Calculated properties

1. Y2NiZnO6 [R-3], (11-20) surface, 5.4 Å film: r2SCAN+rVV10 ionization potential (IP) 6.5 eV
2. Mg$_{2}$OS [No. 59], neutral native S interstitial (S$_{i}$), 32-atom cell, from the pure elements: r2SCAN defect formation energy 2.6 eV
3. γ-O$_{3}$W, Zr dopant on a W site (Zr$_{W}$) (site 2 of 2), 1 in 8: r2SCAN total spin moment m$_{s}$ of the cell 2 μ_B, maximum local spin moment 0.265 μ_B
4. orthorhombic perovskite HfO$_{3}$Sr [No. 62], Bi dopant on a Hf site (Bi$_{Hf}$), 1 in 8: TM (remark: doubtful) total spin moment m$_{s}$ of the cell 0.111 μ_B, maximum local spin moment 0.023 μ_B
5. Zr-Mo-Rh compound Zr2MoRh [P4/mmm], V_Rh⁰, supercell size: 32 atoms: HISS N(E) within ~0.4 eV of E$_{F}$ 0.640 states/eV per atom
6. Ge$_{2}$Ru$_{2}$Yb [No. 139], neutral vacancy on the Yb sublattice (V$_{Yb}$), 25-atom cell, from the pure elements: AM05 (remark: doubtful: it includes the strain energy of another functional's geometry) defect formation energy 4.2 eV
7. HfPt$_{4}$S$_{4}$Se$_{6}$ [No. 8], 2D sheet, 2 layers: r2SCAN+D3(BJ) effective mass of electrons 0.61 mₑ
8. CeCs$_{2}$I$_{6}$ [No. 225], (111) slab, 13.6 Å film: HSEsol computed E$_{g}$^dir 1.940 eV
9. CuGe$_{2}$Mg$_{3}$Sc$_{3}$ [No. 189], (10$\bar{1}$0) slab, 18.1 Å film: PBEsol N(E) within ~0.2 eV of E$_{F}$ 0.475 states/eV per atom
10. Cu$_{3}$InSe$_{4}$ [No. 121], (100) slab, 11.2 Å film: HISS (remark: doubtful: it includes the strain energy of another functional's geometry) surface energy per unit area 0.7 J/m2
11. TaPt [Pmma], (100) surface, 11.5 Å film: HSE06 computed energy gap 0.0 eV [observed: bulk TaPt (phase not stated): band gap 0 eV (a metal, no gap)]
12. C$_{2}$FeGd [No. 38], (010) slab, 13.5 Å film: PBEsol+DMFT maximum dynamically screened moment of a d shell in the paramagnetic state 1.899 μ_B, max. instantaneous d moment 2.328 μ_B
13. AgAuK$_{2}$S$_{4}$Zr [No. 21]: PET-OMat-S (machine-learned potential) volume 27 A^3/atom
14. CrPt6Ga [P4/mmm], Cd substituting for Ga, 1 in 4: BEEF-vdW (remark: doubtful: it includes the strain energy of another functional's geometry) substitutional energy 0.8 eV
15. C$_{5}$Ta$_{2}$Zr$_{4}$ [No. 12], (110) slab, 9.3 Å film: r2SCAN+D3(BJ)-ATM electron work function 2.7 eV
16. AlN$_{7}$Sc$_{6}$ [No. 148], C dopant on a N site (C$_{N}$) (next to 6 Sc), 1 in 14: LDA (remark: doubtful: it includes the strain energy of another functional's geometry) substitutional energy 4.8 eV